First-principles data

formula & space group & case & theory & remark & result \\
\hline
Y$_{3}$MnCo$_{8}$ intermetallic & R$\bar{3}$m, #166 & (01$\bar{1}$5) surface & r²SCAN & perhaps lowered by a distortion & surface energy 1.72 J/m² \\
As$_{4}$BeHgSi$_{2}$ & I$\bar{4}$, #82 & - & the study of doping limits (r2SCAN, against HSE06's band edges) & - & n-type doping limit below the conduction-band bottom 0.692 eV; p-type doping limit above the valence-band top 0.17 eV \\
ordered TaGa$_{1.5}$Al$_{1.5}$ & P$\bar{4}$m2, #115 & face: (0 0 1), rich: Ga & r²SCAN & - & surface energy of the lowest termination of (001) at the Ga-rich limit 1.17 J/m² \\
cerium copper silicide (Ce$_{3}$CuSi$_{2}$) & Pnma, #62 & - & r2SCAN+rVV10 & - & volume 21.6 Å³ per atom \\
strontium lanthanum oxide (Sr$_{2}$La$_{2}$O$_{5}$) & Cmcm, #63 & neutral vacant O site (Va$_{O}$) & r²SCAN & - & change of the net moment by a vacancy 0.00 μB \\
hafnium zinc nitride (Hf$_{4}$ZnN$_{2}$) & Cmcm, #63 & - & HSE & - & calculated band gap 0.00 eV \\
dichromium phosphide & P$\bar{6}$2m, #189 & - & r2SCAN+rVV10 & - & formation energy -0.41 eV per atom \\
Mn$_{2}$Ir intermetallic & P4/mmm, #123 & - & r²SCAN & - & surface energy of the lowest termination of the easiest face 1.97 J/m²; work function of the lowest termination of the easiest face 4.71 eV \\
Mg2ZnS3 & Cmc21 & - & HSE & - & calculated least direct gap 4.16 eV; density 2.67 g/cm³; energy above competing phases 15 meV/atom \\
GePrSi & Imma, #74 & (015) surface & r²SCAN & - & work function 3.66 eV \\
Dy3ZrN4 & Cmmm & - & r2SCAN+rVV10 & - & formation energy -2.09 eV per atom \\
Rb2ZrAs2 & Ibam & - & r²SCAN & - & magnetic moment 0.00 μB per atom \\